Computed values

Calculations on a two-dimensional (2D) nanosheet of Cl3V (P-31m) (number of layers: 1) with PBEsol+DMFT yield a maximum long-time d-shell magnetic moment in the paramagnetic phase of 2.018 Bohr magnetons and a max. d-shell μ_inst of 2.245 Bohr magnetons.